Simulation summary

## Ni-Cu compound NiCu₅ in No. 38, (010) surface plane, film thickness 6.3 Å
r²SCAN results
workfunction: 4.4 eV

## Hf₆CuTe₂ (hafnium copper telluride), (101̄0)-oriented film, roughly 13 angstroms thick, using the ordered phase's crystallographic axes
HISS results
remark: doubtful: this k-mesh is coarse for a metal
workfunction: 3.7 eV

## MgHfZn, (100) film, about 8 Å thick
r²SCAN results
workfunction: 3.5 eV

## InAu₂Sb (indium gold antimonide) in No. 123, (110) surface plane, film thickness 11.2 Å
r2SCAN+SOC results
remark: doubtful
workfunction: 4.5 eV

## Bi2Sb4SeTe8, neutral Te-on-Bi antisite (next to 2 Se and 4 Te) in a sheet, 30-atom cell
PBEsol results
remark: doubtful
workfunction: 4.5 eV

## Pd₂Sn₄Sb (palladium tin antimonide) in No. 166, (101̄1) surface plane, film thickness 7.7 Å
HSE06 results
workfunction: 4.2 eV

## HfPbS₂Te₂, isolated sheet
r²SCAN results
workfunction: 5.9 eV

## SrLa₂P (strontium lanthanum phosphide) in No. 160, (112̄0) surface plane, film thickness 6.1 Å
HISS results
workfunction: 2.5 eV

## Zr-Au compound ZrAu in No. 123, (110) surface plane, film thickness 10.7 Å
SCAN+rVV10 results
workfunction: 3.9 eV

## Sc-Zr-Cu compound ScZr₃Cu₄ in No. 123, (110) surface plane, film thickness 11.3 Å
PBEsol results
workfunction: 3.7 eV

## Ru-In compound RuIn₃, (100)-oriented film, roughly 7 Å in thickness, outermost In sites occupied by Pb
LDA results
workfunction: 4.1 eV

## Ba-Mg-Ga compound BaMg₂Ga₆ in No. 71, (100) surface plane, film thickness 4.3 Å
HSE06 results
workfunction: 3.0 eV